Calculated properties

crystal; space group; case; functional; remark; maximum zone-center phonon frequency (no LO-TO splitting) [cm⁻¹]
Na2ZnSnSTe3; Cm; with the lattice vectors of Ag2ZnSnSTe3; PET-OMat-S (machine-learned potential); without LO-TO splitting; 319
intermetallic MgTiZn2; Fm-3m; -; BEEF-vdW; without LO-TO splitting; 257
LiZr3; Pmmn; -; SevenNet-l3i5 (machine-learned potential); without LO-TO splitting; 440
zirconium gold phosphide Zr2AuP; Amm2; -; PBEsol; without LO-TO splitting; 307
Ti2GeN; P63/mmc; -; HSE06; without LO-TO splitting; 601
tungsten hafnium molybdenum sulfide WHfMo2S8; P-6m2; with the lattice vectors of WTiMo2S8; rVV10; without LO-TO splitting; 437
Ag2Al; I4/mmm; -; vdW-DF3-opt2; without LO-TO splitting; 203
SO3; P21/c; under biaxial strain of +2.25% in the (001) plane, other dimensions fixed; HSE06+D3(BJ); without LO-TO splitting; 1561